Computed values

YBS3 (C2/m), +0.75% biaxial strain in the (001) plane / HSE06 (remark: without LO-TO splitting) / highest zone-center phonon frequency: 702 cm-1
CdSc4C2S (P-6m2) / PET-OMat-S (machine-learned potential) (remark: without LO-TO splitting) / highest zone-center phonon frequency: 511 cm-1